First-principles data

| Crystal | Case | Theory | Remark | Result |
|---|---|---|---|---|
| SiO2 on the polar faces of 4H-SiC | Si dangling bond (backed by three O) with As in place of the Si (charge 0; 4.7 Å into the amorphous SiO2 from the interface at the Si face (0001) of 4H-SiC; nearest its centre are As at 0.0 Å, O at 1.7 Å and O at 1.8 Å) in a stack | PBEsol on HSE06 geometries | atoms' shifts narrowly missed their lab check; one small model of the interface | initial-state contribution to the defect-induced O 1s binding-energy shift of an atom 3.1 Å from the defect's center 0.08 eV; initial-state contribution to the defect-induced Si 2p binding-energy shift of an atom 3.2 Å from the defect's center -0.03 eV; initial-state contribution to the defect-induced O 1s binding-energy shift of an atom 3.4 Å from the defect's center -0.08 eV; defect-induced O 1s core-level binding energy shift (initial-state approximation, single atom at 3.5 Å from the defect centre, lower-valued of 2 groups there) -0.03 eV; defect-induced O 1s XPS binding energy shift in the initial-state approximation for the one atom of the higher-valued of 2 types located 3.5 Å from the center of the defect 0.05 eV; initial-state contribution to the defect-induced O 1s binding-energy shift of an atom 3.6 Å from the defect's center 0.05 eV |
| Al2O3 on InGaZnO4 (both amorphous) | O vacancy with 2 N in place of 2 O beside it (charge 0; 0.6 Å into the amorphous InGaZnO4 from the interface; nearest its centre are In at 1.5 Å, N at 1.8 Å and N at 1.8 Å) in a stack | PBEsol on HSE06 geometries | atoms' shifts narrowly missed their lab check; one small model of the interface; includes a wider rearrangement of the stack | initial-state contribution to the defect-induced O 1s binding-energy shift of an atom 3.0 Å from the defect's center 0.38 eV; initial-state contribution to the defect-induced O 1s binding-energy shift of an atom 3.2 Å from the defect's center 0.01 eV; initial-state contribution to the defect-induced Al 2p binding-energy shift of an atom 3.2 Å from the defect's center 0.03 eV; initial-state contribution to the defect-induced O 1s binding-energy shift of an atom 3.5 Å from the defect's center 0.48 eV; initial-state contribution to the defect-induced Al 2p binding-energy shift of an atom 3.6 Å from the defect's center 0.23 eV; initial-state contribution to the defect-induced O 1s binding-energy shift of an atom 3.6 Å from the defect's center 0.03 eV |
| HfO2 on SiO2 (both amorphous) | interstitial O (charge -2; 1.4 Å into the amorphous SiO2 from the interface; nearest its centre are O at 0.0 Å, Si at 1.6 Å and Hf at 2.0 Å) in a stack | PBEsol on HSE06 geometries | atoms' shifts narrowly missed their lab check; one small model of the interface; includes a wider rearrangement of the stack | mean defect-induced chemical shift of the oxygen 1s binding energy (initial state, 2 atoms at 3.5 Å from the defect centre) -0.25 eV; initial-state contribution to the defect-induced Hf 4f binding-energy shift of an atom 3.8 Å from the defect's center -0.32 eV; initial-state contribution to the defect-induced Si 2p binding-energy shift of an atom 4.0 Å from the defect's center -0.49 eV |
| Si4O5N2 on (001)-oriented Si | O vacancy with added F (charge +1; 0.3 Å into the amorphous Si4O5N2 from the interface; nearest its centre are F at 0.1 Å, Si at 1.7 Å and Si at 2.0 Å) in a stack | PBEsol on HSE06 geometries | atoms' shifts narrowly missed their lab check; one small model of the interface | initial-state contribution to the defect-induced O 1s binding-energy shift of an atom 3.2 Å from the defect's center 0.40 eV; initial-state contribution to the defect-induced Si 2p binding-energy shift of an atom 3.4 Å from the defect's center 0.53 eV; initial-state contribution to the defect-induced Si 2p binding-energy shift of an atom 3.5 Å from the defect's center 0.52 eV; initial-state contribution to the defect-induced O 1s binding-energy shift of an atom 3.8 Å from the defect's center 0.41 eV; average initial-state Si 2p BE shift due to the defect for the 2 atoms in the lower-valued of 2 groups 3.8 Å from its center 0.35 eV; defect-induced initial-state Si 2p binding-energy shift averaged over 2 atoms 3.8 Å from the defect center (higher-valued of 2 site types at that distance) 0.45 eV |
| (100)-oriented orthorhombic Hf0.5Zr0.5O2 on amorphous SiO2 | O vacancy (charge +2; 1.9 Å into the amorphous SiO2 from the interface; nearest its centre are O at 1.1 Å, Si at 1.7 Å and O at 2.3 Å) in a stack | PBEsol on HSE06 geometries | atoms' shifts narrowly missed their lab check; one small model of the interface; the alloy is an ordered stand-in; includes a wider rearrangement of the stack; atoms move off their sites; the defect has rebonded away from its first site | initial-state contribution to the defect-induced O 1s binding-energy shift of an atom 2.7 Å from the defect's center 0.24 eV; initial-state contribution to the defect-induced Si 2p binding-energy shift of an atom 2.9 Å from the defect's center 0.46 eV; initial-state contribution to the defect-induced O 1s binding-energy shift of an atom 3.0 Å from the defect's center 0.32 eV; defect-induced initial-state O 1s binding-energy shift for one atom 3.2 Å from the defect center (3rd highest value among 3 site types at that distance) 0.34 eV; initial-state O 1s core-level shift (CLS) in binding energy due to the defect for a single atom at 3.2 Å from its centre (2nd highest in value of 3 inequivalent sites there) 0.68 eV; defect-induced O 1s core-level binding energy shift (initial-state approximation, single atom at 3.2 Å from the defect centre, highest-valued of 3 groups there) 0.84 eV |
| SiO2 on Si(001) | Si dangling bond (backed by three O) with added OH (charge 0; 2.6 Å into the amorphous SiO2 from the interface; nearest its centre are O at 0.5 Å, H at 1.0 Å and Si at 1.3 Å) in a stack | PBEsol on HSE06 geometries | atoms' shifts narrowly missed their lab check; one small model of the interface | initial-state contribution to the defect-induced O 1s binding-energy shift of an atom 3.4 Å from the defect's center -0.11 eV; initial-state contribution to the defect-induced O 1s binding-energy shift of an atom 3.5 Å from the defect's center 0.06 eV; initial-state contribution to the defect-induced Si 2p binding-energy shift of an atom 3.5 Å from the defect's center 0.05 eV; initial-state contribution to the defect-induced Si 2p binding-energy shift of an atom 3.6 Å from the defect's center 0.08 eV; initial-state contribution to the defect-induced O 1s binding-energy shift of an atom 3.6 Å from the defect's center 0.05 eV; initial-state contribution to the defect-induced O 1s binding-energy shift of an atom 3.7 Å from the defect's center -0.09 eV |
| ZrO2 on Al2O3 (both amorphous) | O vacancy (charge 0; 1.9 Å into the amorphous ZrO2 from the interface; nearest its centre are Zr at 2.0 Å, Zr at 2.1 Å and Zr at 2.2 Å) in a stack | PBEsol on HSE06 geometries | atoms' shifts narrowly missed their lab check; one small model of the interface | initial-state contribution to the defect-induced O 1s binding-energy shift of an atom 3.6 Å from the defect's center -0.01 eV; initial-state contribution to the defect-induced Al 2p binding-energy shift of an atom 3.6 Å from the defect's center 0.06 eV; initial-state contribution to the defect-induced O 1s binding-energy shift of an atom 3.7 Å from the defect's center 0.03 eV; initial-state contribution to the defect-induced Zr 3d binding-energy shift of an atom 3.9 Å from the defect's center -0.03 eV |
| HfO2 on InGaZnO4 (both amorphous) | O vacancy (charge +2; 6.3 Å into the amorphous InGaZnO4 from the interface; nearest its centre are O at 2.6 Å, Ga at 2.6 Å and O at 2.7 Å) in a stack | PBEsol on HSE06 geometries | atoms' shifts narrowly missed their lab check; one small model of the interface; includes a wider rearrangement of the stack; atoms move off their sites | initial-state contribution to the defect-induced O 1s binding-energy shift of an atom 3.0 Å from the defect's center 0.70 eV; defect-induced O 1s core-level binding energy shift (initial-state approximation, single atom at 3.1 Å from the defect centre, lower-valued of 2 groups there) 0.17 eV; defect-induced initial-state O 1s binding-energy shift averaged over 2 atoms 3.1 Å from the defect center (higher-valued of 2 site types at that distance) 0.62 eV; initial-state contribution to the defect-induced In 3d binding-energy shift of an atom 3.3 Å from the defect's center 0.51 eV; defect-induced O 1s core-level binding energy shift (initial-state approximation, single atom at 3.3 Å from the defect centre, lower-valued of 2 groups there) -0.13 eV; defect-induced O 1s XPS binding energy shift in the initial-state approximation for the one atom of the higher-valued of 2 types located 3.3 Å from the center of the defect 0.07 eV |
| GaN with SiO2 films on its polar faces | Ga dangling bond (backed by three N) with added F (charge 0; at the interface at the Ga face (0001) of GaN; nearest its centre are F at 0.9 Å, Ga at 0.9 Å and N at 2.3 Å) in a stack | PBEsol on HSE06 geometries | atoms' shifts narrowly missed their lab check; one small model of the interface | defect-induced O 1s XPS binding energy shift in the initial-state approximation for the one atom of the higher-valued of 2 types located 3.1 Å from the center of the defect -0.07 eV; mean defect-induced chemical shift of the gallium 2p binding energy (initial state, 2 atoms at 3.2 Å from the defect centre) 0.03 eV; initial-state contribution to the defect-induced Ga 2p binding-energy shift of an atom 3.3 Å from the defect's center 0.01 eV; initial-state contribution to the defect-induced O 1s binding-energy shift of an atom 3.4 Å from the defect's center -0.17 eV; initial-state contribution to the defect-induced Si 2p binding-energy shift of an atom 3.5 Å from the defect's center -0.12 eV; initial-state contribution to the defect-induced Ga 2p binding-energy shift of an atom 3.8 Å from the defect's center 0.07 eV |
| Mo(110)/m-HfO2(010)/Mo(110) MIM structure with 5.6 added oxygen atoms per nm² | interstitial H (4.1 Å into the monoclinic HfO2(010) from the electrode's outer plane; nearest its centre are H at 0.0 Å, Hf at 2.1 Å and Hf at 2.2 Å) in a stack | PBEsol on r2SCAN geometries | atoms' shifts narrowly missed their lab check; one small model of the interface; includes a wider rearrangement of the stack; atoms move off their sites | initial-state contribution to the defect-induced O 1s binding-energy shift of an atom 2.6 Å from the defect's center -0.11 eV; defect-induced O 1s core-level binding energy shift (initial-state approximation, single atom at 2.7 Å from the defect centre, lower-valued of 2 groups there) -0.20 eV; defect-induced O 1s XPS binding energy shift in the initial-state approximation for the one atom of the higher-valued of 2 types located 2.7 Å from the center of the defect 0.01 eV; initial-state contribution to the defect-induced O 1s binding-energy shift of an atom 2.8 Å from the defect's center 0.10 eV; initial-state contribution to the defect-induced O 1s binding-energy shift of an atom 2.9 Å from the defect's center 0.00 eV; initial-state contribution to the defect-induced Hf 4f binding-energy shift of an atom 3.4 Å from the defect's center -0.04 eV |
| HfSiO4 on (001)-oriented Si | Si dangling bond (backed by two Si and one O) (charge +1; 1.0 Å into the Si from the interface; nearest its centre are Si at 0.0 Å, O at 1.6 Å and Si at 2.3 Å) in a stack | PBEsol on HSE06 geometries | atoms' shifts narrowly missed their lab check; one small model of the interface | initial-state contribution to the defect-induced O 1s binding-energy shift of an atom 3.6 Å from the defect's center 0.04 eV; initial-state contribution to the defect-induced Si 2p binding-energy shift of an atom 3.7 Å from the defect's center 0.32 eV; initial-state contribution to the defect-induced Si 2p binding-energy shift of an atom 3.8 Å from the defect's center 0.33 eV; average initial-state Si 2p BE shift due to the defect for the 2 atoms in the lower-valued of 2 groups 3.9 Å from its center 0.33 eV; defect-induced Si 2p XPS binding energy shift in the initial-state approximation for the one atom of the higher-valued of 2 types located 3.9 Å from the center of the defect 0.37 eV; mean defect-induced chemical shift of the silicon 2p binding energy (initial state, 2 atoms at 4.0 Å from the defect centre) 0.32 eV |
| HfO2/GaN(0001) | O vacancy (charge 0; 2.5 Å into the amorphous HfO2 from the interface at the Ga face (0001) of GaN; nearest its centre are O at 0.8 Å, Hf at 1.9 Å and O at 2.2 Å) in a stack | PBEsol on HSE06 geometries | atoms' shifts narrowly missed their lab check; one small model of the interface; atoms move off their sites | initial-state contribution to the defect-induced O 1s binding-energy shift of an atom 0.8 Å from the defect's center -0.77 eV; initial-state contribution to the defect-induced Hf 4f binding-energy shift of an atom 1.9 Å from the defect's center -0.04 eV; defect-induced O 1s core-level binding energy shift (initial-state approximation, single atom at 2.2 Å from the defect centre, lower-valued of 2 groups there) 0.11 eV; defect-induced O 1s XPS binding energy shift in the initial-state approximation for the one atom of the higher-valued of 2 types located 2.2 Å from the center of the defect 0.33 eV; initial-state contribution to the defect-induced O 1s binding-energy shift of an atom 2.5 Å from the defect's center 0.11 eV; defect-induced Hf 4f core-level binding energy shift (initial-state approximation, single atom at 2.6 Å from the defect centre, lower-valued of 2 groups there) -0.33 eV |
| HfO2 on InGa3Zn2O8 (both amorphous) | O vacancy with added 2 F (charge 0; 1.4 Å into the amorphous InGa3Zn2O8 from the interface; nearest its centre are F at 1.1 Å, F at 1.5 Å and Ga at 2.0 Å) in a stack | PBEsol on HSE06 geometries | atoms' shifts narrowly missed their lab check; one small model of the interface; includes a wider rearrangement of the stack | initial-state contribution to the defect-induced O 1s binding-energy shift of an atom 3.0 Å from the defect's center 0.05 eV; initial-state contribution to the defect-induced Zn 2p binding-energy shift of an atom 3.2 Å from the defect's center -0.31 eV; initial-state contribution to the defect-induced Ga 2p binding-energy shift of an atom 3.2 Å from the defect's center 0.01 eV; initial-state contribution to the defect-induced O 1s binding-energy shift of an atom 3.3 Å from the defect's center 0.10 eV; defect-induced initial-state O 1s binding-energy shift for one atom 3.4 Å from the defect center (3rd highest value among 3 site types at that distance) -0.20 eV; initial-state O 1s core-level shift (CLS) in binding energy due to the defect for a single atom at 3.4 Å from its centre (2nd highest in value of 3 inequivalent sites there) -0.07 eV |